{"formula": "oxygen vacancy close to the interface between amorphous Al2O3 and (-201) β-Ga2O3", "case": "3.1 Å into the β-Ga2O3 from interface 2, at a site bonded to 3 Ga", "xc": "hybrid DFT (HSE06)", "remark": "one site in one model; a metastable level; this method missed its lab check; includes rebonding", "vertical level above valence band of β-Ga2O3 (charge +1 to +2) [eV]": 1.50, "E_relax after vertical transition (+1 → +2) [eV]": 2.10, "offset ΔQ of the potential energy minima in the configuration coordinate diagram, +2/+1 [amu^½ Å]": 10.9}